crystal, symmetry, system, functional, bulk modulus [GPa]
Cs₂LuScTe₄, R-3m, -, SevenNet-0 (machine-learned potential), 23
MnZnSc₄Se₈, F-43m, -, PET-OMat-S (machine-learned potential), 60
Ti₄PtGa, I422, -, PET-OMAD-S (machine-learned potential), 133
ordered Mg₀.₅Zn₀.₅Se, P3m1, -, DFT-PBEsol, 55
Gd₄BiSbO₄, P4/mmm, -, MACE-MPA-0 (machine-learned potential), 73
CuTl₅, P4/mmm, -, DFT-PBEsol, 42
CaAuAs, P-6m2, -, PET-OMAD-S (machine-learned potential), 66
1T-palladium disulfide, -, -, rev-vdW-DF2, 66
AuZn₃, Pmm2, at the lattice parameters of AuAg₃, PET-OMAD-S (machine-learned potential), 51
Sc3PdNi2, P4/mmm, -, DFT-r2SCAN, 118
Y₂Pt₃PdCd₂, P3m1, -, PET-OMAD-S (machine-learned potential), 122
ordered Cs₀.₅K₀.₅GeH₃, Pm, -, DFT-PBEsol, 12
Gd2Zn2In, P4/mbm, -, MACE-MPA-0 (machine-learned potential), 58
ZnAs₂Te, R3m, -, PBEsol+D3, 58
ZrNb₂WC₄, R3m, -, DFT-PBEsol, 315
MnRh₂Ga₄, P4/mmm, -, DFT-r2SCAN, 144
KAlBiH, P3m1, -, DFT-PBEsol, 24
SrSn₂Te₃, Immm, -, DFT (LDA), 48
Ba₄BiO₆, R-3c, -, MACE-MPA-0 (machine-learned potential), 67
MnBPb, P2₁/m, -, PET-OMat-S (machine-learned potential), 49
Co₂Sn₃Pb, Fmm2, -, PET-OMat-S (machine-learned potential), 85
MnTaMoIr, P-43m, -, DFT-PBEsol, 246
TlIrS₂, P6₃/mmc, -, PET-OMat-S (machine-learned potential), 56
C₄H₁₂AgN₂O₆, C2/c, -, r²SCAN+D3(BJ), 26
Cs₂TeCl₄I₂, I4/m, -, vdW-DF3-opt1, 16
ordered Hf₂Pt₂In₀.₅Ga₀.₅Sb, I-4, -, PET-OMat-S (machine-learned potential), 138
TiCo₂, C2/m, -, DFT-PBEsol, 212
Nb₄CrCuB₄, P4/m, -, MACE-MPA-0 (machine-learned potential), 273
TiMnRhGe, F-43m, -, DFT-PBEsol, 228
Ga6Al2As5Sb3, R3m, -, PET-OMAD-S (machine-learned potential), 56
IrPTe, P2₁/c, -, DFT-r2SCAN, 155
SrRuAl₂, Cmcm, -, MACE-MPA-0 (machine-learned potential), 51